Simulation summary

Formula, Symmetry, Case, Theory, Remark, Result
Al4Zn3MgBa2, P-4m2, "neutral V_Zn (5-fold site), 30-atom cell", hybrid DFT (HSE06), -, "near-Fermi-level density of states (DOS, window half-width ≈ 0.4 eV) 0.430 states/eV per atom"
Pd2LaMgGe2, -, "(10-10)-oriented film, about 8 Å thick (on the ordered crystal's own axes), with Ni for the outermost Pd", TM, -, "near-Fermi-level density of states (DOS, window half-width ≈ 0.2 eV) 0.541 states/eV per atom"
Hf2CSb, P63/mmc, "(11-20) surface, 5.1 Å film", DFT (r2SCAN), -, E_surf 1.8 J/m²
Co2Rh3Ru, P3m1, -, MACE-MPA-0 (machine-learned potential), -, average volume per atom 13 A^3/atom
RuInO4, P2/c, -, DFT (PBEsol), not the ground state; doubtful, lowest optical-branch frequency at the BZ center (negative for an imaginary mode) 118.3 cm-1
HfZrTiNi4As4, Pm, -, AM05, "doubtful: the average over energy may be far from the value at the Fermi level itself, and can even change the other way", "near-Fermi-level density of states (DOS, window half-width ≈ 0.4 eV) 0.419 states/eV per atom"
(001) Nb10Ti surface, C2/m, 18.5 Å film, DFT (PBEsol), -, E_vac − EF 3.8 eV
Ga2PSb, P1, "neutral P-on-Ga antisite (site 5 of 6), 24-atom cell, from the pure elements", DFT-LDA, doubtful: it includes the strain energy of another functional's geometry, E_f 1.8 eV
PdCo2Sc3, P4/mmm, "Ni_Co, 1 in 8", DFT (PBEsol), -, "near-Fermi-level density of states (DOS, window half-width ≈ 0.4 eV) 0.600 states/eV per atom; spin polarization near EF 5.31 %; net spin magnetic moment per cell 2.046 μ_B; largest local spin magnetic moment μ_spin 0.512 μ_B"
Pb3GeO8, P2, -, DFT (r2SCAN), -, ρ_calc 9.058 g/cm3; mean distance to the closest neighbouring atom 2.000 angstrom; unit-cell edge length a 4.859 angstrom; lattice parameter b 5.847 angstrom; lattice parameter c 5.311 angstrom; interaxial angle β in the conventional cell 92.63 degrees
Ni3PdCo2Fe6, P2/m, "neutral Ni_Fe (next to 3 Co, 4 Fe, 3 Ni and 2 Pd), 24-atom cell", hybrid DFT (HSE06), -, largest local spin magnetic moment μ_spin 3.349 μ_B
TaPO5, P4/nmm, "neutral O_i, 28-atom cell, from the pure elements", DFT-LDA, doubtful: it includes the strain energy of another functional's geometry, E_f 1.2 eV
Ni7Si, Fm-3m, "neutral V_Si, 32-atom cell", DFT (r2SCAN), -, mean radial displacement of the defect's first coordination shell (positive outward) -0.018 angstrom; maximum host-atom displacement 0.018 angstrom
ferruccite (NaBF4), Cmcm, "(100)-oriented surface, 6.8 Å film", DFT (r2SCAN), -, mean distance to the closest neighbouring atom 1.547 angstrom; separation of the film's two opposite outermost atomic planes 5.569 angstrom; minimum atomic pair distance r_min 1.383 angstrom
(11-20) NiPdF2 surface, R-3m, 7.1 Å film, DFT (PBEsol), -, "near-Fermi-level density of states (DOS, window half-width ≈ 0.2 eV) 0.890 states/eV per atom; spin polarization near EF -44.59 %; largest local spin magnetic moment μ_spin 1.492 μ_B"
La4SbAs2Te, P2/m, "neutral V_La (next to 3 As, 1 Sb and 2 Te), 32-atom cell", DFT (r2SCAN), -, mean radial displacement of the defect's first coordination shell (positive outward) 0.071 angstrom; maximum host-atom displacement 0.173 angstrom